Simulation summary

At the PBEsol+DMFT level, CoPt6Fe5 intermetallic [Cmmm] shows a largest long-lived d-shell local moment in the paramagnetic state of 2.626 μB and a largest equal-time local magnetic moment of any d shell of 2.843 μB.
At the PBEsol+DMFT level, Ti3Ru2Ir intermetallic [I4/mmm] shows a largest long-lived d-shell local moment in the paramagnetic state of 0.115 μB, a largest equal-time local magnetic moment of any d shell of 1.568 μB and a quasi-particle mass in units of the bare band mass of 1.136.
According to PBEsol+DMFT, tetragonal spinel ZnV2O4 (pressurized to 6 GPa) has a largest long-lived d-shell local moment in the paramagnetic state of 1.816 μB, a largest equal-time local magnetic moment of any d shell of 2.110 μB and a quasi-particle mass in units of the bare band mass of 7.737.
At the PBEsol+DMFT level, LaFeCN [P4/nmm] (at 5 GPa) shows a largest long-lived d-shell local moment in the paramagnetic state of 0.231 μB, a largest equal-time local magnetic moment of any d shell of 1.745 μB and a quasi-particle mass in units of the bare band mass of 1.394.